DFT results

DFT (PBEsol) gives Bi₄P₄TeS₅ (P2/m) (remark: doubtful: the cell and its end members may not have kept one structure) an alloy formation enthalpy from the R3̄m parent compounds Bi₂P₂Te₃ and Bi₂P₂S₃ of 36.14 meV atom⁻¹. DFT (r2SCAN) gives Bi₄P₄Te₃S₃ (P2/m) (remark: doubtful: it includes the strain energy of another functional's geometry) an alloy formation enthalpy from the R3̄m parent compounds Bi₂P₂Te₃ and Bi₂P₂S₃ of -28.83 meV atom⁻¹.